formula	space group	system	experimental value	method	remark	result
Bi2 O2 Se1	#139	+4.5% shear, axes [001] and [110]	-	DFT-HSE06	-	computed energy gap 1.2 eV
Co1 Cr1 Fe1 Sn1	#216	-	-	PET-OMat-S (machine-learned potential)	-	G_H 56.92 GPa; modulus of elasticity (Hill average) 148.6 GPa; elastic tensor component C11 158.1 GPa; elastic tensor component C12 111.3 GPa; elastic tensor component C44 101.6 GPa; Poisson's ratio (Voigt–Reuss–Hill average) 0.305
C1 N1 Ta1 V1	#44	-	-	DFT-PBEsol	without LO-TO splitting	highest phonon wavenumber at q = 0 (without LO–TO splitting) 658 cm⁻¹
C1 Nb2 Si2 Sr1	#123	-	-	DFT-HSE06	-	atomic volume 18 Å³/atom
Al1 Ni2 Y1	#194	fixed ScNi2Al cell	-	LAK	-	density of electronic states g(E) within roughly 0.2 eV on either side of the Fermi level 0.575 states/eV per atom
CuAl3	Pm-3n	-	-	DFT-PBEsol	-	resistivity ρ at 300 K 17 micro-ohm cm
LiNO2	Amm2	-	LiNO2 (phase not stated): formation enthalpy -372.4 kJ/mol (298 K)	DFT-r2SCAN	-	E_f -0.9 eV/atom
Cu1 Ni1 Ru2	#99	-	-	DFT-r2SCAN	-	density ρ 10.88 g/cm^3; average nearest-neighbor distance ⟨d_NN⟩ 2.533 angstrom; a-axis lattice constant 2.647 angstrom; lattice constant c 7.061 angstrom; ⟨d⟩ from the Cu site to its 12 NNs 2.590 angstrom